* a bilayer of MoSSe (Se-Mo-S from the bottom) on MoSSe (S-Mo-Se from the bottom) in AbA AbA stacking, at +2% biaxial strain, sites lettered from the bottom, anions in capitals: LDA (remark: not checked against measurements) energy relative to AbA BcB stacking 72.26 meV per unit cell, interlayer spacing between the facing atomic planes 3.813 Å
* WSSe (Se-W-S upward) atop WSSe (S-W-Se upward) in the stacking halfway from AbA BcB to AbA CaC, under +2% biaxial strain, stacking listed bottom to top, anions in uppercase: RPA@PBEsol on r2SCAN+rVV10 geometries (remark: not checked against measurements; sensitive to the layer spacing, which this method didn't relax) energy relative to AbA BcB stacking 13.38 meV per unit cell